With rev-vdW-DF2, we obtain for Al(N(CH3)2)2I adsorbed on Al/Cu-terminated η2-CuAl(001) (axes b < c < a) a ΔZPE_ads of 0.06 eV, a ΔΦ upon adsorption (1 adsorbate per 1.23 nm²) of 0.19 eV and a maximum harmonic vibrational wavenumber of the adsorbate of 3017 cm^-1.

With rev-vdW-DF2, we obtain for adsorbed HfF3 on the silicon-terminated (210) surface of HfSi (indexed with b < c < a) a ΔZPE_ads of 0.03 eV, a q_ads (Bader) of -0.08 e, a ΔΦ upon adsorption (1 adsorbate per 1.07 nm²) of 0.17 eV and a maximum harmonic vibrational wavenumber of the adsorbate of 611 cm^-1.

With rev-vdW-DF2, we obtain for EtCpH adsorbed on Al-terminated Ni2Al3(10-11) (EtCpH: 1-ethylcyclopentadiene) a ΔZPE_ads of 0 eV, a q_ads (Bader) of -1.49 e, a ΔΦ upon adsorption (1 adsorbate per 1.21 nm²) of -0.26 eV and a maximum harmonic vibrational wavenumber of the adsorbate of 3088 cm^-1.

With rev-vdW-DF2, we obtain for cyclo[CH2CH2CH2CH2CH2CH2](ads) on Ir(100) a ΔZPE_ads of -0.1 eV, a q_ads (Bader) of 0.11 e, a ΔΦ upon adsorption (1 adsorbate per 1.19 nm²) of -0.83 eV and a maximum harmonic vibrational wavenumber of the adsorbate of 2973 cm^-1.

With rev-vdW-DF2, we obtain for Hacac adsorbed on Al/Ru-terminated RuAl(110) (Hacac: acetylacetone (enol)) a ΔZPE_ads of -0.01 eV, a q_ads (Bader) of -1.28 e, a ΔΦ upon adsorption (1 adsorbate per 1.01 nm²) of -0.83 eV and a maximum harmonic vibrational wavenumber of the adsorbate of 3390 cm^-1.

With rev-vdW-DF2, we obtain for MeCpH adsorbed on Si-terminated ZrSi2(021) (axes c < a < b) (MeCpH: 1-methylcyclopentadiene) a ΔZPE_ads of 0.02 eV, a q_ads (Bader) of -1.15 e, a ΔΦ upon adsorption (1 adsorbate per 0.92 nm²) of -0.86 eV and a maximum harmonic vibrational wavenumber of the adsorbate of 3000 cm^-1.

Calculations on CH3N(CH3)CH2CH2NCH2 adsorbed on Al-terminated NiAl(100) with rev-vdW-DF2 yield a ΔZPE_ads of 0.06 eV, a q_ads (Bader) of -1.76 e, a ΔΦ upon adsorption (1 adsorbate per 1.0 nm²) of -1.30 eV and a maximum harmonic vibrational wavenumber of the adsorbate of 3007 cm^-1.

Calculations on TaCp(CO)4 adsorbed on N-terminated ε-TaN(10-11) with rev-vdW-DF2 yield a ΔZPE_ads of -0.11 eV, a q_ads (Bader) of -2.07 e, a ΔΦ upon adsorption (1 adsorbate per 1.96 nm²) of 0.25 eV and a maximum harmonic vibrational wavenumber of the adsorbate of 3130 cm^-1.

Calculations on BH2OC(CH3)(CHC(CH3)(O)) adsorbed on Rh(100) with rev-vdW-DF2 (remark: a lower, chelated state may have been missed; some starts fell apart, so it may be short-lived) yield a ΔZPE_ads of -0.16 eV, a q_ads (Bader) of -0.48 e, a ΔΦ upon adsorption (1 adsorbate per 1.16 nm²) of -0.64 eV and a maximum harmonic vibrational wavenumber of the adsorbate of 3051 cm^-1.